Computed values

When 1T-PdSe2 (P-3m1) (at 3 GPa) is calculated with PW91 (remark: doubtful), the ⟨v$_{F}$⟩ is 5.352 10⁵ m/s.
We ran PBEsol on MnCoPdNi (Pmmm) (-0.5% biaxial strain in the (001) plane) (remark: doubtful) and found that its ⟨v$_{F}$⟩ is 2.349 10⁵ m/s.
We ran rev-vdW-DF2 on NiBNP (P-6m2) (+1.2% biaxial strain in the (0001) plane) (remark: doubtful) and found that its ⟨v$_{F}$⟩ is 2.806 10⁵ m/s.
We ran PBE on trigonal Au$_{2}$PdIn (P3m1, no. 156) (remark: doubtful) and found that its ⟨v$_{F}$⟩ is 7.604 10⁵ m/s.
When NbTaCo2 (P4/mmm) is calculated with r2SCAN+rVV10, the ⟨v$_{F}$⟩ is 4.904 10⁵ m/s and the highest spin moment of any atom is 1.672 μ_B.
When L12 trinickel silicide (in the Ni$_{3}$Ge lattice) is calculated with PBEsol, the ⟨v$_{F}$⟩ is 1.623 10⁵ m/s and the highest spin moment of any atom is 0.000 μ_B.
We ran PBE on tetragonal HfNbN$_{2}$ (P4/mmm, no. 123) (remark: doubtful) and found that its ⟨v$_{F}$⟩ is 8.396 10⁵ m/s.
When tetragonal TiVMnFe (P4mm, no. 99) is calculated with PBEsol, the ⟨v$_{F}$⟩ is 3.490 10⁵ m/s.
We ran PBE on tetragonal InLiO (P4/mmm, no. 123) and found that its ⟨v$_{F}$⟩ is 7.100 10⁵ m/s.
We ran PBEsol on rhombohedral MgAg (R$\bar{3}$m, no. 166) ((0001)-plane biaxial strain: -4.5%) (remark: doubtful) and found that its ⟨v$_{F}$⟩ is 10.65 10⁵ m/s.
When L12 HfAl3 (Pm-3m) is calculated with r²SCAN (remark: doubtful), the ⟨v$_{F}$⟩ is 8.005 10⁵ m/s.
When trigonal ScInSiS (P3m1, no. 156) is calculated with r2SCAN+rVV10, the ⟨v$_{F}$⟩ is 2.607 10⁵ m/s.